r2SCAN meta-GGA gives CaZr4(PO4)6 (R-3) a calculated density of 3.16 g/cm3, a formation energy ΔEcp relative to the most competing phases of -3 meV/atom and an E_coh of 6.26 eV per atom. r2SCAN meta-GGA gives La1 Lu3 Pd2 (P4/mmm) a calculated density of 9.87 g/cm3, a formation energy ΔEcp relative to the most competing phases of 49 meV/atom, an E_coh of 4.78 eV per atom and a density of states at the Fermi level of 0.88 per eV per atom. r2SCAN meta-GGA predicts that C3 U2 V2 (C2/m) has a calculated density of 11.45 g/cm3, a formation energy ΔEcp relative to the most competing phases of 39 meV/atom, an E_coh of 6.60 eV per atom and a density of states at the Fermi level of 0.84 per eV per atom. r2SCAN meta-GGA predicts that Fe1 Mn1 Si2 (Fm-3m) has a calculated density of 6.70 g/cm3, a formation energy ΔEcp relative to the most competing phases of 131 meV/atom, an E_coh of 4.51 eV per atom and a density of states at the Fermi level of 0.56 per eV per atom.